DFT results

| formula | space group | case | functional | remark | result |
|---|---|---|---|---|---|
| tetragonal scandium manganese germanide ScMnGe | I4/mmm | - | DFT-PBEsol | - | bulk modulus 115 GPa |
| monoclinic Ir2Pt6GeSi7 | Pm | neutral Si vacancy defect (Vac_Si) (site 2 of 7), 32-site supercell, all Δμ = 0 relative to the elemental phases | r²SCAN+D3(BJ)-ATM | doubtful: it includes the strain energy of another functional's geometry | defect formation energy 1.98 eV |